Simulation summary

TPSSh gives GeH4 in I-43m (at 1 GPa) a calculated lowest direct band-gap energy E_dir of 7.689 eV.
In the lab, unstrained Ne (solid, Fm-3m) shows a band gap of 21.6 eV. revPBE0 gives Ne in Im-3m, #229 (+3% biaxial strain in the (001) plane, other dimensions held) a calculated lowest direct band-gap energy E_dir of 15.65 eV.
HSE06 gives TlRbLi2TeSe in Pm, #6 a calculated lowest direct band-gap energy E_dir of 2.235 eV.
RS-DDH gives SiAsH6F in R3m, #160 a calculated lowest direct band-gap energy E_dir of 7.864 eV.
HSE06 predicts that Lu3CuGeS7 in P63, #173 (at 10 GPa) has a calculated lowest direct band-gap energy E_dir of 2.755 eV.
r2SCAN gives Ba3Sn2O7 in Cmmm a calculated lowest direct band-gap energy E_dir of 2.605 eV.
N12-SX predicts that Sr5N2Se2 in C2/m, #12 (at 2 GPa) has a calculated lowest direct band-gap energy E_dir of 1.783 eV.
HSE06 gives Ge3P4 in P-43m, #215 a calculated lowest direct band-gap energy E_dir of 0.844 eV.
HSE06 predicts that Cs2YScSe4 in P-3m1, #164 (+3.6% biaxial strain in the (11-20) plane) has a calculated lowest direct band-gap energy E_dir of 2.823 eV, a strain-induced change in total energy of 18.70 meV/atom and an average in-plane stress (tensile positive) of 2.617 GPa.
Measurements on unstrained ZnSiP2 (I-42d) find a smallest direct gap of 3.03 eV (80 K, thermoreflection). revPBE0 gives chalcopyrite ZnSiP2 (-2.4% biaxial strain in the (110) plane, other dimensions held) a calculated lowest direct band-gap energy E_dir of 2.455 eV.
evGW0@r2SCAN gives ordered Ag2ZnSn0.5Si0.5O4 in P1, #1 (-0.8% biaxial strain in the (100) plane) a calculated lowest direct band-gap energy E_dir of 1.638 eV.
LDA gives BaSrNH in P63mc, #186 (on the lattice of BaCaNH) a calculated lowest direct band-gap energy E_dir of 1.079 eV.
mBJ gives RbYbSe2 in R-3m (remark: 4f levels left out) a calculated lowest direct band-gap energy E_dir of 3.845 eV.
TASK predicts that C6H8O4 in P1, #1 (at 3 GPa) (remark: doubtful: the cell's symmetry or starting geometry may have kept it from a lower structure) has a calculated lowest direct band-gap energy E_dir of 3.985 eV.
r2SCAN-L predicts that BaZnC2O6 in R-3m, #166 has a calculated lowest direct band-gap energy E_dir of 3.517 eV.
HSE06 gives CaNa2I4 in C2/m, #12 a calculated lowest direct band-gap energy E_dir of 4.467 eV.